DFT-PBEsol gives TaSnSe2 (space group P-6m2) (remark: without LO-TO splitting) a highest Γ-point phonon frequency of 282 cm^-1. DFT-HSE06 predicts that BaCuAs2 (space group Cmcm, orthorhombic) (remark: without LO-TO splitting) has a highest Γ-point phonon frequency of 193 cm^-1. DFT-PBEsol predicts that Ag4CuAu3P4 (space group I-42m) (remark: without LO-TO splitting) has a highest Γ-point phonon frequency of 317 cm^-1. DFT-PBEsol gives Pb2Ge3S2Se3 (space group R3m, rhombohedral) (under 0.5 GPa pressure) (remark: without LO-TO splitting) a highest Γ-point phonon frequency of 234 cm^-1.